Calculated properties

Crystal, Space group, Theory, Result
TiV2Se6, C2/m, r2SCAN with spin–orbit coupling, anisotropy constant K 0.049 MJ/m³; magnetocrystalline energy 0.030 meV per magnetic atom; μ₀M_spin 0.14 T
ThB2O5, "C2/c, #15", r2SCAN meta-GGA, "band gap pressure coefficient 33.9 meV/GPa; computed volume deformation potential of the band gap aV -2.16 eV; computed direct band gap deformation potential ∂Eg,dir/∂ln V -2.43 eV; bulk modulus 63.9 GPa"
C4H4O2, "P2_1, #4", r2SCAN+rVV10, energy above the convex hull 358 meV per atom; cohesive energy (E_coh) 4.87 eV atom⁻¹; ρ 1.46 g/cm^3
ZnIn4Sn, "P2_1/c, #14", r2SCAN meta-GGA, computed band gap in the presence of spin-orbit coupling 0.00 eV
CuMnS4, "P2_1/c, #14", r2SCAN meta-GGA, magnetic moment at the Cu site -0.16 Bohr magnetons; magnetic moment at the Mn site 4.10 Bohr magnetons
Ag4Zn8Ge, Pmm2, r2SCAN meta-GGA, volume-normalized absorption cross section of a small nanosphere in water (400–700 nm) 13 μm²/μm³; volume-normalized absorption cross section of a small nanosphere in water (700–1350 nm) 2.5 μm²/μm³
AuV2O6, "Ibam, #72", r2SCAN+U, "unsigned on-site spin magnetic moment (Au, w/ SOC) 0.34 Bohr magnetons"
Ag2CoAlF7, "P-1, #2", r2SCAN+U, elastic stiffness C11 126 GPa; elastic stiffness C12 63.1 GPa; elastic stiffness C13 57.8 GPa; elastic stiffness C22 129 GPa; elastic stiffness C23 54.7 GPa; elastic stiffness C33 121 GPa
Hf4InC2Bi, P-6m2, r2SCAN meta-GGA, elastic stiffness C11 254 GPa; elastic stiffness C12 87.9 GPa; elastic stiffness C13 75.6 GPa; elastic stiffness C33 249 GPa; elastic stiffness C44 84.4 GPa
MnPtTeO6, "P-31c, #163", r2SCAN+U, me* (DOS) 4.2 m0; conduction-band effective DOS at room temperature 2.2e+20 per cm³; energy offset of the next same-spin conduction band 0.18 eV; effective mass of a hole (m*h) 5.2 m0; mh* (DOS) 9.5 m0; VB effective density of states at room temperature 7.3e+20 per cm³
ZrOF2 (zirconium oxydifluoride), "Pnna, #52", r2SCAN shifted to the HSE06 gap, long-wavelength index of refraction 1.59; electronic contribution to the dielectric constant 2.52; refractive index at 589 nm 1.61; optical birefringence (λ → ∞) 0.160; birefringence at 589 nm 0.176; Abbe value 45
Sr2Ag4Ga3Ge, P-4m2, r2SCAN meta-GGA, average Bader volume per Sr atom 19.7 Å³; average Bader volume per Ag atom 23.9 Å³; average Bader volume per Ga atom 20.4 Å³; average Bader volume per Ge atom 23.0 Å³